First-principles data

In1 N2 Sc1 (space group #166) / r2SCAN / harmonic average of the effective mass of holes over crystal directions 0.422 m_0
Ag2 I4 Mg1 (space group #111) / TM / harmonic average of the effective mass of holes over crystal directions 0.653 m_0
Lu1 O7 Sc1 Si2 (space group #5) / LDA / harmonic average of the effective mass of holes over crystal directions 2.829 m_0
Cd3ZnSe3Te (space group Pm) / r2SCAN / harmonic average of the effective mass of holes over crystal directions 0.269 m_0
S1 Se1 Te2 Zn4 (space group #121) / PBEsol / harmonic average of the effective mass of holes over crystal directions 0.211 m_0 / Hill shear modulus 26.98 GPa / Hill-averaged Young's modulus 70.24 GPa / elastic stiffness c11 82.74 GPa / elastic stiffness c12 47.89 GPa / elastic stiffness c13 47.38 GPa
Mg6 S8 Zr1 (space group #225) / r2SCAN / harmonic average of the effective mass of holes over crystal directions 0.638 m_0
LaTeF (space group P-6m2) / TASK / harmonic average of the effective mass of holes over crystal directions 0.434 m_0
ZnHgSSe (space group Cc) / LDA / harmonic average of the effective mass of holes over crystal directions 0.096 m_0 / maximum zone-centre vibrational frequency of the computational cell 332.6 1/cm / mixing energy relative to Hg2SSe and Zn2SSe in the I-42d structure 5.156 meV/atom
Ag1 Rb1 S4 Sc2 (space group #187) / WC (remark: doubtful) / harmonic average of the effective mass of holes over crystal directions 0.597 m_0
Al1 Cd1 In1 S4 (space group #82) / BLYP / harmonic average of the effective mass of holes over crystal directions 1.038 m_0 / maximum zone-centre vibrational frequency of the computational cell 403.5 1/cm
C2 Ge1 Mg3 N6 (space group #12) / PBEsol / harmonic average of the effective mass of holes over crystal directions 1.068 m_0 / Hill shear modulus 24.06 GPa / Hill-averaged Young's modulus 65.79 GPa / maximum zone-centre vibrational frequency of the computational cell 2066 1/cm / ν (Hill average) 0.367 / polycrystalline P-wave velocity 6.169 km s⁻¹
Au1 F1 Rb2 (space group #63) / r2SCAN / harmonic average of the effective mass of holes over crystal directions 0.618 m_0